Computed values

Pd₂AgSb (palladium silver antimonide) (Fm3̄m), (110) face, film thickness 11.4 Å; AM05; work function φ 4.53 eV
Hf3SiN (Cmcm), (110) surface, 9.6 Å film; HSE06; work function φ 3.65 eV
Y₂SiS (I4₁/amd), (101) face, film thickness 10.1 Å; r²SCAN+SOC; work function φ 4.05 eV
MnRhTe (F-43m), (110) surface, 6.4 Å film; r2SCAN; work function φ 4.43 eV